When a Ga atom (bonded to 4 O at 1.83 to 1.90 Å) in amorphous In-Ga-Zn oxide (In:Ga:Zn = 2:3:1) (defect-free, quenched sample 5) is calculated with r2SCAN with semicore states (remark: such values missed their lab check; a learned potential made the glass), the nuclear quadrupole coupling constant C_Q of ⁷¹Ga is 12.2 MHz.
When a free-standing (101) slab of tetragonal (P42/nmc) ZrO2 with 6 cation layers (indexed on a 3.6 × 3.6 × 5.2 Å cell, bare, doped with 1 Be for Zr and 1 O vacancy per 45 Å² cell, dopants in the outermost cation layer) is calculated with LDA on r2SCAN+rVV10 geometries (remark: not checked against measurements), the solution energy per Be, taking up wurtzite BeO and giving off monoclinic ZrO2 is 1.209 eV per Be and the doping-induced shift of the dopant-side vacuum level relative to the far-side vacuum level is -0.11 eV.